DFT results

Compound, Symmetry, Case, Functional, Remark, ΔE relative to the Cm ordered structure (46% unlike pairs) [meV per atom]
ordered In0.5Ga0.25Al0.25P, #1, "P1 site ordering, fraction of unlike pairs = 50%", r2SCAN, doubtful: it includes the strain energy of another functional's geometry, -8.983
ordered In0.25Ga0.25Al0.5Sb, #1, "P1 site ordering, fraction of unlike pairs = 50%", LAK, doubtful: it includes the strain energy of another functional's geometry, 0.136